Calculated properties

| Compound | Space group | Functional | Remark | Result | lab value |
|---|---|---|---|---|---|
| tetragonal RbMg2AlSe4 | I-42m | DFT-r2SCAN | - | atomic volume 27.4 A^3/atom | - |
| tetragonal KTlH4 | I41/a | DFT-r2SCAN | - | enthalpy of formation 0.07 eV atom⁻¹ | - |
| monoclinic Rb3Lu2CrO6 | C2/m | DFT-r2SCAN | the magnetic order is undecided | magnetic moment per atom 0.25 Bohr magnetons per atom | - |
| rhombohedral Mg2Ni3Al | R-3m | DFT-r2SCAN | - | compression modulus 123 GPa | - |
| rhombohedral Ba2Pt3Cd14 | R-3m | DFT-r2SCAN | - | atomic volume 22.4 A^3/atom | - |
| Rb3RhO4 | I4/mmm | DFT-r2SCAN | - | atomic volume 20.4 A^3/atom | - |
| antiperovskite MgCo3C | Pm-3m | DFT-r2SCAN | - | enthalpy of formation 0.05 eV atom⁻¹ | - |
| rhombohedral Fe3Co | R-3m | DFT-r2SCAN | - | enthalpy of formation -0.13 eV atom⁻¹ | - |
| trigonal Cs2TeF6 | P3m1 | DFT-r2SCAN | - | enthalpy of formation -2.65 eV atom⁻¹ | - |
| orthorhombic LaScSe3 | Cmcm | DFT-r2SCAN | - | calculated density 5.52 g/cm³; E_compound − E_competing phases -6 meV per atom; atomisation energy per atom 5.28 eV atom⁻¹ | - |
| orthorhombic FeCoB | Ima2 | DFT-PBE | - | magnetic moment per atom 1.03 Bohr magnetons per atom | - |
| trigonal InTiO3 | P-31m | DFT-HSE06 | - | computed direct gap Eg^dir 4.08 eV; calculated density 4.52 g/cm³ | - |
| tetragonal Ta2NiC2 | I4/mmm | DFT-r2SCAN | - | atomic volume 11.3 A^3/atom | - |
| Fe2O3 | Cmc21 | r2SCAN+U+rVV10 | - | enthalpy of formation -1.52 eV atom⁻¹ | Fe2O3 (R-3c): formation enthalpy = -824.2 kJ/mol |
| cubic CrRh6SnC | F-43m | DFT-PBE | - | highest magnetic moment on any atom 2.92 μ_B; volume magnetization μ0M 0.21 T; magnitude of the spin polarisation P at the Fermi energy 27 %; E(lowest non-FM order) − E(FM) 147 meV per magnetic atom | - |
| orthorhombic ThCo2Ni3 | Cmmm | DFT-r2SCAN | - | magnetic moment per atom 0.57 Bohr magnetons per atom | - |